| crystal | system | method | remark | initial-state O 1s core-level shift (CLS) from the mean O binding energy in the defect-free film [eV] | O 1s BE shift (initial state only, same atom, defective minus pristine) [eV] |
|---|---|---|---|---|---|
| glassy InGaZnO4 | O atom (bonded to 3 In, 1 Ga and 1 Zn; 3.94 Å from the defect) at an O vacancy (charge +2; the missing O was bonded to 1 In, 1 Ga and 2 Zn; nearest metals Zn at 1.9 Å, Ga at 2.1 Å, Zn at 2.5 Å, In at 3.0 Å and Ga at 3.1 Å) | r²SCAN | not checked against measurements; a learned potential made the glass; without the cell's charged background, about 0.2 eV higher per unit of positive charge; with the core hole its sign may differ | -0.09 | -0.19 |